DFT results

Q: What does r2SCAN on r2SCAN+rVV10 geometries give for a C atom (in C4F5; bonded to 2 C, and to Si of the surface) of reacted hexafluorobutadiene (split into C4F5 (on Si) and F (on Si)) on F/Si(100)-(2×1) (1 ML, one F per dimer atom) (coverage = 0.85/nm2) (remark: other products may be lower)?
A: The ground-state Bader charge of C is -0.25 e, the Bader charge on C in the core-hole state, including the charge of the hole is -1.41 e and the adsorbate's uptake of Bader electrons in response to core ionisation (overstates the charge transfer) is 0.27.

Q: What does r2SCAN on r2SCAN+rVV10 geometries give for a C atom (bonded to 3 H and C; one of 4 alike) of intact adsorbed Hf(NEtMe)4 on TiN(100) (clean surface) (coverage = 0.56/nm2)?
A: The ground-state Bader charge of C is 0.09 e and the initial-state ΔBE(C 1s) range across like atoms (max − min) is 0.32 eV.